| Compound | Case | Theory | Remark | R(Fe-O_LG) in the reactant, LG = leaving group [angstrom] | R(Fe-N_LG) in the reactant, LG = leaving group [angstrom] | Total bond order to the leaving ligand (Wiberg-Mayer analysis) | Bader charge of the leaving ligand in the reactant [e] | Bond snapping energy (electronic, unrelaxed fragments) [kJ mol⁻¹] |
|---|---|---|---|---|---|---|---|---|
| gas-phase reaction Fe(dmae)2 → Fe(dmae) + dmae | dmae: 2-dimethylaminoethoxo | PBE0-D3(BJ) | a ground state's spin is unsure | 1.874 | 2.225 | 0.68 | -0.66 | 474 |